Calculated properties

At the r2SCAN meta-GGA level, Ca$_{2}$MgB$_{12}$O$_{21}$ (Pm, No. 6) shows a net magnetic moment of 0.00 μB/atom.
At the HSE06 hybrid DFT level, GdCuHg$_{16}$Be$_{2}$Se$_{20}$ (P$\bar{4}$, No. 81) shows a calculated band gap of 0.42 eV.
At the r2SCAN meta-GGA level, Au$_{8}$Ge$_{7}$P$_{9}$ (Pc, No. 7) shows a volume of 19.9 Å³/atom.
According to RPBE, a (001) slab of CsRbAg$_{2}$PdTe$_{3}$ (P2$_{1}$/m, No. 11) (remark: on (001), next to Cs and Te) has a barrier to splitting gaseous O2 in RPBE of 0.35 eV, a barrier to splitting adsorbed O2 in RPBE of 0.68 eV, a transition-state energy for splitting O2 in RPBE of 0.35 eV and an energy of O2's fragments side by side in RPBE of -2.03 eV.
According to HSE06 hybrid DFT, GdHg$_{23}$Cd$_{8}$PS$_{31}$ (Cm, No. 8) has a calculated band gap of 0.94 eV.
At the r2SCAN meta-GGA level, W5ReSi12 (P2/m) shows a volume of 13.3 Å³/atom.
At the r2SCAN meta-GGA level, BeAl$_{2}$B$_{2}$ (Cmmm, No. 65) shows a net magnetic moment of 0.00 μB/atom.
According to r²SCAN+rVV10, CsAuTlIn$_{3}$ (P4/mmm, No. 123) has a formation energy of -0.25 eV/atom.
According to RPBE, a (001) slab of CsRu$_{3}$O$_{6}$ (P2$_{1}$/m, No. 11) (slab: large) (remark: relaxed again to a b axis 7% longer than its try's) has an adsorption energy of CO by RPBE of -0.25 eV.
At the r2SCAN meta-GGA level, the (001) surface of Rb3GdHf2O4N2 (C2/m) (remark: may be polar) shows a surface energy of 1.56 J/m2.
At the r2SCAN meta-GGA level, the (221) surface of Mn3Ir5 (Cmmm) shows an adsorption energy of whole H2O in r2SCAN of -0.49 eV.
At the HSE06 hybrid DFT level, CuBe2AlTe3Se (P1) shows a net magnetic moment of 0.00 μB/atom.
According to r2SCAN meta-GGA, ZrSn$_{3}$O$_{8}$ (P$\bar{4}$2$_{1}$m, No. 113) has an elongation of the equilibrium shape of 1.32, a flatness of the equilibrium shape of 1, a share of the equilibrium shape on its main form of face of 44 %, a mean surface energy of the equilibrium shape of 1.41 J/m², a formation energy of a 5 nm particle of -2.162 eV per atom and a sphericity of the equilibrium shape of 0.92.
According to r2SCAN meta-GGA, the (310) surface of Sc8InS4 (I4/m) has a surface energy of 1.10 J/m2.
At the r2SCAN meta-GGA level, a (100) slab of V$_{3}$WRe$_{5}$Al (I4/mmm, No. 139) shows a surface energy of 3.33 J/m2.
In experiments on Al2TiO5 (Cmcm), the formation enthalpy is -2625.5 kJ/mol (298 K). According to r2SCAN meta-GGA, aluminum titanate (Al$_{2}$TiO$_{5}$) (Cc, No. 9) has a formation energy of -3.31 eV/atom.